Formula, Space group, Method, Result
BaRuAl3, Pm-3m, r²SCAN, C11 204 GPa; C12 16.2 GPa; C44 36.4 GPa
LuIrGe, Pnma, r²SCAN, C44 89.6 GPa; C55 82.6 GPa; C66 80.8 GPa
C7H6AgF3N2O2, P-1, r²SCAN+rVV10, C45 0.2 GPa; C46 0.0 GPa; C56 3.0 GPa
BaNi(CO3)2, R-3, r²SCAN+U, C11 187 GPa; C12 79.0 GPa; C13 62.8 GPa; C33 78.8 GPa; C44 23.9 GPa; C14 16.8 GPa
Mg6InSn2, Immm, r²SCAN, C44 14.6 GPa; C55 16.4 GPa; C66 9.4 GPa
Rb2AgPS4, P-1, r²SCAN+rVV10, C44 7.6 GPa; C55 8.3 GPa; C66 11.7 GPa; C14 0.2 GPa; C15 -3.8 GPa; C16 4.5 GPa
Hf6CN5, C2/m, r²SCAN, C11 496 GPa; C12 151 GPa; C13 170 GPa; C22 496 GPa; C23 176 GPa; C33 471 GPa
Fe2Ni6Rh, C2/m, r²SCAN, C44 148 GPa; C55 88.5 GPa; C66 141 GPa; C15 27.0 GPa; C25 9.4 GPa; C35 -37.7 GPa
Co4PtGa5, P4/mmm, r²SCAN, C11 230 GPa; C12 166 GPa; C13 155 GPa; C33 271 GPa; C44 93.0 GPa; C66 102 GPa
KGdTe4, P4/nbm, r²SCAN+rVV10, C11 67.6 GPa; C12 39.0 GPa; C13 12.6 GPa; C33 37.4 GPa; C44 14.7 GPa; C66 45.1 GPa
Rh3Sb, Pm-3m, r²SCAN, C11 350 GPa; C12 165 GPa; C44 129 GPa
Y2AgIn2, C2/m, r²SCAN, C46 1.8 GPa